Calculated properties

We ran r2SCAN+rVV10 on the ligand transfer F* + GaCl3 → Cl* + GaFCl2, which hands Cl to a top Zr atom (originally bonded to 5 F and 3 O) on surface-fluorinated monoclinic ZrO<sub>2</sub>(-111) (F coverage: 18.0 atoms/nm²) (surface area of 1.33 nm² per cell) (remark: other bonds change too; the starting site has a lower form; the surface is metastable, as it has a lower form) and found that its Cl-Zr separation at the saddle point (bond formed in the reaction) is 2.46 angstrom, its Ga-F separation at the saddle point (bond formed in the reaction) is 1.91 angstrom, its r(Ga-Cl) at the TS, bond broken is 2.74 angstrom and its lower bound on ν‡, the imaginary frequency at the saddle point is 65 1/cm.